First-principles data

RaSnCl6 in R-3
functional: r²SCAN
harmonic mean of the directional hole effective masses: 1.994 m₀

ZnPbSn<sub>4</sub>N<sub>2</sub> in P-6m2, No. 187
functional: r2SCAN-L
density of electronic states g(E) within roughly 0.2 eV on either side of the Fermi level: 0.307 states/eV per atom

Rb2FeF5 in P4/mmm, -3% uniaxial strain along [001]
functional: GGA-PBEsol
E(ε) − E(0): 5.229 meV/atom
uniaxial stress (+ tensile, − compressive): -3.007 GPa

Zr2PtNi in Amm2
functional: r²SCAN
crystal density: 10.07 g/cm^3
mean distance to the closest neighbouring atom: 2.721 Å
a-axis lattice constant: 4.158 Å
lattice parameter b: 3.394 Å
c-axis length: 10.19 Å
average nearest-neighbor distance at the 9-coordinate Pt site: 2.776 Å